{"compound": "non-crystalline In-Zn oxide of metal composition In:Zn = 5:1", "system": "O atom (bonded to 3 In and 1 Zn; 2.30 Å from the defect) at an O vacancy (charge +2; the missing O was bonded to 3 In and 1 Zn; nearest metals Zn at 2.1 Å, In at 2.4 Å, In at 2.5 Å, In at 2.6 Å and In at 3.1 Å)", "method": "LAK on r2SCAN geometries", "remark": "such values missed their lab check; a learned potential made the glass", "quadrupole coupling C_Q of ¹⁷O [MHz]": 2.19}
{"compound": "non-crystalline In-Ga oxide of metal composition In:Ga = 1:2", "system": "O atom (bonded to 1 In and 2 Ga; to 3 Ga without the defect; 3.82 Å from the defect) at an O vacancy (charge +2; the missing O was bonded to 2 Ga; nearest metals Ga at 1.9 Å, Ga at 2.7 Å, Ga at 2.8 Å, In at 2.8 Å and Ga at 3.1 Å)", "method": "HSE06 on r2SCAN geometries", "remark": "such values missed their lab check; a learned potential made the glass", "quadrupole coupling C_Q of ¹⁷O [MHz]": 3.82}
{"compound": "non-crystalline In-Zn oxide of metal composition In:Zn = 1:2", "system": "O atom (neighbours Zn at 1.96 Å (which has 4 O), Zn at 1.98 Å (4 O), In at 2.14 Å (5 O), In at 2.46 Å (5 O); 3.73 Å from the defect) at an O vacancy (charge +2; the missing O was bonded to 5 Zn; nearest metals Zn at 2.0 Å, Zn at 2.1 Å, Zn at 2.1 Å, Zn at 2.5 Å and Zn at 2.5 Å)", "method": "r²SCAN", "remark": "such values missed their lab check; a learned potential made the glass; includes a lasting rearrangement of the glass", "quadrupole coupling C_Q of ¹⁷O [MHz]": -1.29, "field-gradient asymmetry η": 0.70}
{"compound": "amorphous Ga-Zn oxide (Ga:Zn = 2:1)", "system": "O atom (bonded to 3 Ga; 3.88 Å from the defect) at interstitial H (charge +1; as a hydroxyl; nearest metals Ga at 2.5 Å, Zn at 2.6 Å, Ga at 3.2 Å, Zn at 3.3 Å and Ga at 3.3 Å)", "method": "LAK on r2SCAN geometries", "remark": "such values missed their lab check; a learned potential made the glass; includes a lasting rearrangement of the glass", "quadrupole coupling C_Q of ¹⁷O [MHz]": 5.51}
{"compound": "amorphous Ga-Zn oxide (Ga:Zn = 1:5)", "system": "O atom (bonded to 1 Ga and 2 Zn; 3.61 Å from the defect) at an O vacancy (charge 0; the missing O was bonded to 1 Ga and 3 Zn; nearest metals Ga at 1.4 Å, Zn at 1.7 Å, Zn at 2.0 Å, Zn at 2.3 Å and Zn at 3.4 Å)", "method": "HSE06 on r2SCAN geometries", "remark": "such values missed their lab check; a learned potential made the glass", "quadrupole coupling C_Q of ¹⁷O [MHz]": 5.24}
{"compound": "non-crystalline Ga-Zn oxide of metal composition Ga:Zn = 1:1", "system": "O atom (bonded to 1 Ga and 3 Zn; 3.30 Å from the defect) at an O vacancy (charge 0; the missing O was bonded to 1 Ga and 2 Zn; nearest metals Ga at 1.5 Å, Zn at 1.8 Å, Zn at 2.1 Å, Ga at 2.8 Å and Ga at 3.3 Å)", "method": "HSE06 on r2SCAN geometries", "remark": "such values missed their lab check; a learned potential made the glass; the sign means little, as η is near 1", "quadrupole coupling C_Q of ¹⁷O [MHz]": -2.01}
{"compound": "non-crystalline In-Ga oxide of metal composition In:Ga = 1:5", "system": "O atom (bonded to 1 In and 2 Ga at 1.85 to 2.16 Å), pristine, quenched model 6", "method": "r2SCAN with semicore states", "remark": "such values missed their lab check; a learned potential made the glass", "quadrupole coupling C_Q of ¹⁷O [MHz]": 5.50}
{"compound": "amorphous indium gallium zinc oxide with an atomic ratio of In:Ga:Zn = 1:3:6", "system": "O atom (bonded to 1 Ga and 3 Zn; 3.66 Å from the defect) at interstitial H (charge -1; as H on metal; nearest metals In at 1.8 Å, Zn at 1.9 Å, Zn at 2.5 Å, Zn at 3.0 Å and Zn at 3.0 Å)", "method": "LAK on r2SCAN geometries", "remark": "such values missed their lab check; a learned potential made the glass; usually not the lowest form at this charge; the sign means little, as η is near 1", "quadrupole coupling C_Q of ¹⁷O [MHz]": -2.67}
{"compound": "amorphous Ga2O3", "system": "O atom (neighbours Ga at 1.81 Å (which has 4 O), Ga at 1.86 Å (5 O), Ga at 2.08 Å (4 O); 2.18 Å from the defect) at an O vacancy (charge 0; the missing O was bonded to 3 Ga; nearest metals Ga at 1.4 Å, Ga at 1.7 Å, Ga at 2.3 Å, Ga at 3.0 Å and Ga at 3.6 Å)", "method": "HSE06 on r2SCAN geometries", "remark": "such values missed their lab check; a learned potential made the glass", "quadrupole coupling C_Q of ¹⁷O [MHz]": 4.31, "field-gradient asymmetry η": 0.68}
{"compound": "amorphous indium gallium zinc oxide with an atomic ratio of In:Ga:Zn = 3:2:1", "system": "O atom (bonded to 2 In, 1 Ga and 1 Zn; 3.66 Å from the defect) at an O vacancy with two H 2.1 and 4.1 Å away (charge +2; as one H on metal and a hydroxyl; the missing O was bonded to 1 In and 2 Ga; the metals nearest to the vacant site are Ga at 2.4 Å, In at 2.5 Å, Ga at 2.6 Å, In at 3.2 Å and In at 3.3 Å)", "method": "HSE06 on r2SCAN geometries", "remark": "such values missed their lab check; a learned potential made the glass", "quadrupole coupling C_Q of ¹⁷O [MHz]": 3.05}
{"compound": "amorphous indium gallium zinc oxide with an atomic ratio of In:Ga:Zn = 2:3:1", "system": "O atom (bonded to 3 Ga at 1.86 to 2.10 Å), pristine, quenched model 4", "method": "LAK on r2SCAN geometries", "remark": "such values missed their lab check; a learned potential made the glass; the sign means little, as η is near 1", "quadrupole coupling C_Q of ¹⁷O [MHz]": 3.62}
{"compound": "amorphous indium gallium zinc oxide with an atomic ratio of In:Ga:Zn = 1:4:1", "system": "O atom (bonded to 1 In and 2 Ga at 1.85 to 2.10 Å), pristine, quenched model 5", "method": "LAK on r2SCAN geometries", "remark": "such values missed their lab check; a learned potential made the glass", "quadrupole coupling C_Q of ¹⁷O [MHz]": 5.48}